When Li5RuO5 (space group C2/m) is calculated with r2SCAN shifted to the HSE06 gap, the long-wavelength refractive index is 2.20, the ε_inf is 4.84, the optical constant n at 589 nm is 2.38, the Δn(λ → ∞) is 0.213, the birefringence at 589 nm is 0.362 and the Abbe number (νd) is 6.7.
When Sr6SbP2Cl3 (space group C2/m, monoclinic) is calculated with r2SCAN+rVV10, the average volume per atom is 31.2 Å^3/atom.
When Nb2VMn5B2 (space group P4/mbm, tetragonal) is calculated with r2SCAN meta-GGA, the mean Bader charge on niobium atoms is 1.05 e, the mean Bader charge on vanadium atoms is 0.64 e, the mean Bader charge on manganese atoms is -0.10 e and the mean Bader charge on boron atoms is -1.13 e.
We ran HSE06 hybrid DFT on BaPb2Br6 (space group P-31m, trigonal) and found that its calculated lowest direct bandgap is 4.07 eV, its calculated SOC-corrected band gap is 3.37 eV and its calculated minimum vertical band gap in the presence of SOC is 3.37 eV.
When KTlAgBr5 (space group C2/c, monoclinic) is calculated with r2SCAN+rVV10, the K 3p orbital occupancy per atom is 6.0, the barycentre of the filled part of the K 3p band referenced to the valence band edge Ev is -13.32 eV, the Tl 6s orbital occupancy per atom is 1.2, the barycentre of the filled part of the Tl 6s band referenced to the valence band edge Ev is -7.05 eV, the Tl 6p orbital occupancy per atom is 1.4 and the Ag 4d orbital occupancy per atom is 9.9.
When Cs2TlCaCl5 (space group P4/mmm, tetragonal) is calculated with r2SCAN+rVV10, the energy above the convex hull is 60 meV/atom, the crystal binding energy relative to isolated atoms is 3.63 eV atom⁻¹, the calculated density is 3.58 g cm⁻³ and the formation energy with SOC is -2.204 eV atom⁻¹.
We ran r2SCAN meta-GGA on the 119Sn Mössbauer spectrum of BaSnB12 (space group Fm-3m, cubic) and found that its tin isomer shift referenced to SnO2 or CaSnO3 is 4.33 mm/s and its quadrupolar splitting for Sn is 0.00 mm/s.
When IrCuAl2 (space group Cmme) is calculated with r2SCAN meta-GGA, the Vzz(Cu) is -1.65 ×10²¹ V/m², the quadrupole asymmetry parameter for copper is 0.96, the absolute value of the nuclear quadrupole coupling constant of copper is 8.79 MHz and the highest ν_NQR(Cu) is 5.02 MHz.
When Rb3Na3CdBr8 (space group R-3m) is calculated with r2SCAN+rVV10, the electron density-of-states effective mass is 0.46 m0, the effective density of states for electrons at T = 300 K is 7.9e+18 cm⁻³, the energy separation to the next conduction band is 1.55 eV, the effective mass of a hole (m*h) is 4.4 m0, the density-of-states mass md* for holes is 9.1 m0 and the VB effective density of states at 300 K is 6.9e+20 cm⁻³.
When RbCrSbCl6 (space group C2, monoclinic) is calculated with r2SCAN+U+rVV10 shifted to the HSE06 gap, the refractive index n for 589 nm light polarised at 10° to the c axis is 1.80, the refractive index for 589 nm light polarised at an angle of 12° to the a-axis is 1.84 and the n (λ = 589 nm, E at 4° to b) is 1.85.
We ran r2SCAN meta-GGA on Ni3Pt12Al (space group P4/mmm) and found that its electronic density of states at the Fermi level N(EF) is 1.23 per eV per atom.
We ran r2SCAN+rVV10 on antimony(III) telluride (space group Fdd2, orthorhombic) and found that its Re εr at 633 nm wavelength is 1.4 and its imaginary part of the dielectric constant at a wavelength of 633 nm is 36.